* TiAu4 (space group I4/m), (101) facet, 10.1 Å thick: PBEsol WF 5.1 eV
* CaAu3Zn3 (space group P6_3/m), (0001) facet, 10.5 Å thick: HSE06 WF 3.2 eV
* Zr3TaSe8, neutral Vac_{Se} center (site 1 of 4) in a sheet, 36-atom simulation cell: HSE06 WF 5.1 eV
* RhSb3S8 (space group R-3m), two-dimensional crystal, 2 layers thick: r2SCAN+rVV10 WF 5.2 eV
* Zr6PdSe2 (space group P-62m), (10-10) facet, 12.9 Å thick: r2SCAN+SOC WF 3.6 eV
* Ti2Ni (space group I4/mmm), (100) surface, 13.4 Å film: r2SCAN WF 3.5 eV
* Pd5Se (space group C2/m), (010) facet, 4.3 Å thick: PBEsol WF 5.0 eV
* NbRhSb (space group F-43m), (110) facet, 6.5 Å thick: PBEsol WF 4.4 eV
* MnFe6Ge6 (space group P6/mmm), (10-11) facet, 11.3 Å thick: PBEsol WF 4.7 eV
* Mg3Ir2PtIn3 (space group P-62m), (10-10) facet, 19.7 Å thick: PBEsol WF 4.2 eV
* HfTiFeIr (space group F-43m), (110) facet, 8.8 Å thick: r2SCAN (remark: doubtful) WF 4.3 eV
* Pd2CuSn4 (space group R-3m), (10-11) facet, 11.0 Å thick: r2SCAN WF 4.4 eV